Computed values

As₁₂BCd₇GaP₄Si₇ in P1 by B3LYP -> energy of formation -0.16 eV per atom
C₉KMo₂Ta₇ in P4/mmm by r²SCAN -> energy of formation -0.40 eV per atom
Nb6In3C4 in P63/mmc by r²SCAN -> energy of formation -0.53 eV per atom
RbAg(OH)4 in C2/m by r2SCAN+rVV10 -> energy of formation -0.99 eV per atom
B₂Mg₃Ni₇ in R3̄m by r²SCAN -> energy of formation -0.30 eV per atom
YNiTl in Pmma by r²SCAN -> energy of formation -0.38 eV per atom
Al₁₅Lu₁₇O₄₈ in P1̄ by HSEsol -> energy of formation -3.55 eV per atom
C₃TiV₂ in C2/m by r²SCAN -> energy of formation -0.69 eV per atom
NbP₂ in C2/m by r²SCAN -> energy of formation -0.77 eV per atom
AlSiTc₂ in Fm3̄m by r²SCAN -> energy of formation -0.36 eV per atom
Ge₉Sn in I4̄ by r2SCAN+rVV10 -> energy of formation 0.02 eV per atom
RaBaPt in P3m1 by r2SCAN+rVV10 -> energy of formation -0.63 eV per atom
VO(HCO₂)₂ in P42₁2 by r2SCAN+U+rVV10 -> energy of formation -1.37 eV per atom
BrClO₄₇Ru₁₁ in P1 by optB86b-vdW -> energy of formation -0.68 eV per atom
Nd₂Os₃Si₉Sr in Fmm2 by r²SCAN -> energy of formation -0.56 eV per atom
Al₂Au₄Zr in I4/mmm by r²SCAN -> energy of formation -0.44 eV per atom